DFT results

Fe2 O12 Se4 Sr1 [P2/m] by r2SCAN+U -> average atomic basin volume of strontium from Bader analysis 17.8 Å^3, average atomic basin volume of iron from Bader analysis 7.6 Å^3, average atomic basin volume of selenium from Bader analysis 15.1 Å^3, average atomic basin volume of oxygen from Bader analysis 15.0 Å^3